First-principles data

Compound	Space group	Case	Functional	Remark	Result
barium boride (BaB6)	Pm-3m	substitutional Sr on the Ba site (Sr(Ba)), sublattice concentration 1/8	hybrid DFT (HSE06)	-	calculated largest eigenvalue gap in the neighborhood of the Fermi level 0.381 eV; calculated electronic gap between occupied and empty levels 0.381 eV
Y4AlSe2	P21/m	neutral vacancy on the Y sublattice (V(Y)) (next to 2 Al and 2 Se), 28 atoms per supercell	DFT (LDA)	-	average DOS within approximately ±0.4 eV of the Fermi level 0.715 states/eV per atom
YInSe3	P3m1	substitutional Te on the Se site (Te(Se)) (next to 1 In), sublattice concentration 1/27	PBEsol0	-	calculated largest eigenvalue gap in the neighborhood of the Fermi level 2.026 eV; calculated electronic gap between occupied and empty levels 2.026 eV
Zn3SSe2	P3m1	neutral vacancy on the Zn sublattice (V(Zn)) (site 4 of 6), 36 atoms per supercell	BLYP	doubtful	total spin magnetic moment of the cell 0.000 μ_B
ordered FeS0.5Se0.5	P4mm	neutral vacancy on the Fe sublattice (V(Fe)), vs. pure elements, 32 atoms/cell	r2SCAN+rVV10	doubtful: it includes the strain energy of another functional's geometry	defect formation energy 0.5 eV
WFe4Al	F-43m	-	DFT-PBEsol	-	average DOS within approximately ±0.4 eV of the Fermi level 1.013 states/eV per atom; spin polarization near E_F -11.48 %; maximum site-projected spin moment 1.534 μ_B
Ca2AlBiO6	P21/c	(010) facet, thickness t = 5.6 Å	DFT (LDA)	-	calculated lowest direct bandgap 1.195 eV
alpha-dimagnesium tricarbide	-	substitutional Mn on the Mg site (Mn(Mg)), sublattice concentration 1/16	r2SCAN+rVV10	-	total spin magnetic moment of the cell 5 μ_B; maximum site-projected spin moment 4.022 μ_B
MgPb3Se2Te2	R3m	neutral Te on the Pb site (Te(Pb)) (site 2 of 3), 32 atoms per supercell	hybrid DFT (HSE06)	-	calculated largest eigenvalue gap in the neighborhood of the Fermi level 0.773 eV; calculated electronic gap between occupied and empty levels 0.773 eV
ordered MoTe1.5Se0.5	-	two-dimensional crystal	DFT-PBEsol	doubtful	E_vac − E_VBM 4.9 eV
Pt6Cu5As	Immm	-	DFT (LDA)	-	average DOS within approximately ±0.4 eV of the Fermi level 0.470 states/eV per atom
scheelite zirconium orthogermanate	-	substitutional Rh on the Zr site (Rh(Zr)), sublattice concentration 1/8	DFT (r2SCAN)	-	total spin magnetic moment of the cell 1 μ_B; maximum site-projected spin moment 0.600 μ_B
Cs2ZnSnTe4	I-42m	-	DFT (r2SCAN)	-	effective mass of electrons 0.44 m_0
Rb2TlBr3	Immm	-	DFT-PBEsol	-	aggregate shear-wave velocity V_S 1.264 km/s; θ_D from elastic constants 124.8 K
Sr3Au2Sn2	C2/m	-	PET-OMat-S (machine-learned potential)	-	bulk modulus 38 GPa
ScCuGe	P-62m	(10-10) facet, thickness t = 5.6 Å	DFT-PBEsol	-	average DOS within approximately ±0.2 eV of the Fermi level 0.473 states/eV per atom
K4BeP2	R-3m	(11-20) facet, thickness t = 5.5 Å	HSEsol	-	calculated E_gap 1.0 eV
Pt2Ni3B2	C2/m	neutral Ni vacancy (4-fold site), 35-atom cell, from the pure elements	r2SCAN+rVV10	doubtful: it includes the strain energy of another functional's geometry	defect formation energy 0.9 eV
Mg3HfTiMnN6	C2	-	WC	-	net spin moment 0.2 Bohr magnetons per atom
EuCdSn	P63mc	(10-10) facet, thickness t = 16.9 Å	MACE-MPA-0 (machine-learned potential)	-	γ_surf 0.8 J/m²
Au3Ag2In4	P3m1	-	WC	doubtful: it includes the strain energy of another functional's geometry	enthalpy of formation -0.1 eV per atom
La2AsSe	P4/mmm	(110) surface, 6.1 Å film	DFT-PBEsol	-	work function φ 2.9 eV
Ge2Bi2Se5	Cm	-	DFT (r2SCAN)	-	mean interatomic distance between bismuth and its 6 nearest neighbouring atoms 2.950 Å
MgTe	P42/mnm	(100) surface, 3.9 Å film	HSEsol	-	E_vac − E_VBM 6.3 eV